Computed values

formula & space group & case & functional & remark & result \\
\hline
germanium disulfide & Fdd2 & Sn(S) (site 1 of 3), 1 out of 24 & hybrid DFT (HSE06) & - & substitution energy 1.42 eV \\
Mg2 O3 Zn1(010) & Ama2 & 7.9 Å thin film & HISS & - & calculated band gap 4.68 eV \\
B1 Co2 Ge1 Y1 & - & (100) slab, approximately 7 Å thick, indexed in the ordered unit cell, with Ni on the outermost Co sites & HSE12 & - & calculated band gap 0.00 eV \\
Cr5 Cs1 S8 & C2/m & - & BEEF-vdW & not the ground state & maximum local spin moment 2.974 μ_B \\
Ag3 Ti4(110) & I4/mmm & 6.1 Å thin film & EAM (force field) & - & specific surface energy 1.22 J/m² \\
Ca4 In2 O1(001) & I41/amd & 13.7 Å thin film & DFT (r2SCAN) & - & density of electronic states g(E) within roughly 0.2 eV on either side of the Fermi level 0.682 states/eV per atom \\
Co5 Hf1 & F-43m & Co(Hf) (q = 0), 24-atom supercell & DFT-LDA & - & density of electronic states g(E) within roughly 0.4 eV on either side of the Fermi level 1.491 states/eV per atom; spin polarization near the Fermi level -62.63 %; total spin magnetic moment of the cell 29.96 μ_B; maximum local spin moment 1.726 μ_B \\
Ti2PBi & P63/mmc & Te substituting for P, 1 in 8 & DFT (r2SCAN) & - & length of lattice vector a 3.721 Å; unit-cell parameter c 12.84 Å; average distance from the dopant site to its 6 nearest neighbors 2.699 Å; volume change per atom 2.382 % \\